Calculated properties

Task: estimate the r²SCAN result for magnesium zirconium nitride (MgZr2N) [No. 166].
Answer: formation energy -0.97 eV/atom

Task: estimate the r2SCAN+rVV10 result for yttrium silver zinc telluride (YAgZn2Te4) [No. 156].
Answer: formation energy -0.78 eV/atom

Task: estimate the PBE result for cubic perovskite FeBaO3.
Answer: formation energy -1.91 eV/atom

Task: estimate the r²SCAN result for CmNiAl2 [No. 63].
Answer: formation energy -0.58 eV/atom

Task: estimate the PBE result for lanthanum lead nitride (La3PbN) [No. 221].
Answer: formation energy -0.92 eV/atom

Q: What does r2SCAN+rVV10 give for cesium lithium aluminum fluoride (Cs2LiAlF6) [No. 225]?
A: The formation energy is -3.44 eV/atom.

Task: estimate the r2SCAN+U result for actinium manganese rhenium oxide (Ac2MnReO6) [No. 225].
Answer: formation energy -2.79 eV/atom

Q: What does r2SCAN+rVV10 give for TlSO2Br [Pmmn]?
A: The formation energy is -1.02 eV/atom.

Q: What does PBE give for molybdenum iron boride (Mo2FeB2) [No. 127]?
A: The formation energy is -0.45 eV/atom.

Task: estimate the r²SCAN result for Mn3Li2B2O7 [No. 9].
Answer: formation energy -2.23 eV/atom

Task: estimate the PBE result for intermetallic BaUAu4 [No. 191].
Answer: formation energy -0.46 eV/atom

Task: estimate the r²SCAN result for manganese zirconium nitride (MnZr2N3) [No. 71].
Answer: formation energy -1.45 eV/atom